{"formula": "ZrSn2S5Se", "sg": "No. 156", "case": "ε_biax = +1.6% in the (0001) plane", "xc": "PET-OMat-S+D3(BJ) (machine-learned potential)", "strain energy E_s [meV atom⁻¹]": 5.295, "avg. in-plane stress (+ = tension) [GPa]": 2.235}
{"formula": "ordered Ga0.75Al0.25N", "sg": "No. 215", "case": "ε_[001] = -0.8%, uniaxial", "xc": "DFT (PBEsol)", "strain energy E_s [meV atom⁻¹]": 0.427, "longitudinal stress in uniaxial tension (+) or compression (−) [GPa]": -1.309}
{"formula": "Y2C3N6", "sg": "C2/m", "case": "-2.4% biaxial strain in the (001) plane", "xc": "PET-OMat-S (machine-learned potential)", "strain energy E_s [meV atom⁻¹]": 7.632, "avg. in-plane stress (+ = tension) [GPa]": -4.068}
{"formula": "Ga3Al2N4P", "sg": "No. 160", "case": "ε_biax = +1% in the (10-10) plane", "xc": "PET-OMAD-S (machine-learned potential)", "strain energy E_s [meV atom⁻¹]": 2.313, "avg. in-plane stress (+ = tension) [GPa]": 2.876}
{"formula": "InAlMo2O8", "sg": "No. 164", "case": "ε_biax = -0.5% in the (0001) plane", "xc": "PET-OMAD-S (machine-learned potential)", "strain energy E_s [meV atom⁻¹]": 0.415, "avg. in-plane stress (+ = tension) [GPa]": -0.829}
{"formula": "BeZnGe2As4", "sg": "No. 82", "case": "ε_[110] = +1%, uniaxial", "xc": "DFT (PBEsol)", "strain energy E_s [meV atom⁻¹]": 0.765, "longitudinal stress in uniaxial tension (+) or compression (−) [GPa]": 1.163}
{"formula": "CdSn3O4", "sg": "Amm2", "case": "+1% biaxial strain in the (001) plane", "xc": "HSE06+D3(BJ)", "strain energy E_s [meV atom⁻¹]": 1.744, "avg. in-plane stress (+ = tension) [GPa]": 1.683}
{"formula": "LiCu2BiS4", "sg": "I-42m", "case": "+1.5% biaxial strain in the (001) plane, other dimensions held", "xc": "PET-MAD-S 1.6 (machine-learned potential)", "strain energy E_s [meV atom⁻¹]": 3.122, "avg. in-plane stress (+ = tension) [GPa]": 1.542}
{"formula": "Pb6CdSe7", "sg": "I4/mmm", "case": "+1% biaxial strain in the (110) plane, other dimensions held", "xc": "MACE-MPA-0 (machine-learned potential)", "strain energy E_s [meV atom⁻¹]": 1.857, "avg. in-plane stress (+ = tension) [GPa]": 0.970}
{"formula": "Ba2Ga3Si", "sg": "P6/mmm", "case": "-3% biaxial strain in the (11-20) plane", "xc": "PET-OMat-S (machine-learned potential)", "strain energy E_s [meV atom⁻¹]": 14.67, "avg. in-plane stress (+ = tension) [GPa]": -2.855}
{"formula": "metacinnabar (mercury(II) sulfide)", "case": "ε_[001] = +1%, uniaxial", "xc": "PET-MAD-S 1.6+D3(BJ) (machine-learned potential)", "strain energy E_s [meV atom⁻¹]": 0.097, "longitudinal stress in uniaxial tension (+) or compression (−) [GPa]": 0.139}
{"formula": "potassium fluoroselenite (KSeO2F)", "sg": "No. 11", "case": "ε = +1.6% along [100], all other strain components zero", "xc": "OFR2", "strain energy E_s [meV atom⁻¹]": 0.467, "longitudinal stress in uniaxial tension (+) or compression (−) [GPa]": 0.787}